Calculated properties

| compound | system | method | remark | result |
|---|---|---|---|---|
| interstitial-site O at the 22° asymmetric boundary joining (10 -9 -1 7) and (5 -11 6 7) grain surfaces in Ru (hcp) | site ranked 129 of 136 from the most stable by a learned potential, 0.84 solute atoms per nm² | LAK + Landauer transport | the same calculation in r2SCAN missed its lab check on pure metals' clean boundaries; the solute changed the boundary's structure | specific resistance added to the clean boundary's 0.063 fΩ m²; specific resistance 0.727 fΩ m²; mean electron reflection probability (incident from the (10 -9 -1 7) grain) 53.1 %; mean electron reflection probability (incident from the (5 -11 6 7) grain) 54.2 %; Landauer conductance per area 0.7378 ×10¹⁵ S/m² |
| Al at the Σ11 (113) symmetric tilt boundary about [1-10] in fcc Ir | substituting for Ir, 2.72 solute atoms per nm² | PBEsol+SOC + Landauer transport | the same calculation in r2SCAN missed its lab check on pure metals' clean boundaries; may not be converged | specific resistance added to the clean boundary's 0.186 fΩ m²; specific resistance 0.514 fΩ m²; mean electron reflection probability 49.9 %; Landauer conductance per area 0.9712 ×10¹⁵ S/m² |
| Al substituting for Co at the Σ5 (310)[001] symmetric tilt grain boundary in fluorite CoSi2 | 1.12 solute atoms per nm² | r2SCAN + Landauer transport | this method missed its lab check on pure metals' clean boundaries; a lower structure may exist; may not be converged | specific resistance added to the clean boundary's 0.15 fΩ m²; specific resistance 2.51 fΩ m²; mean electron reflection probability 66.6 %; Landauer conductance per area 0.2657 ×10¹⁵ S/m² |
| Al at the Σ3(110) twist GB in bcc Mo | substituting for Mo, 4.75 solute atoms per nm² | LAK + Landauer transport | the same calculation in r2SCAN missed its lab check on pure metals' clean boundaries; the solute hardly binds there; the solute's site lies off the boundary plane; may not be converged | specific resistance added to the clean boundary's 0.429 fΩ m²; specific resistance 1.22 fΩ m²; mean electron reflection probability 57.6 %; Landauer conductance per area 0.4718 ×10¹⁵ S/m² |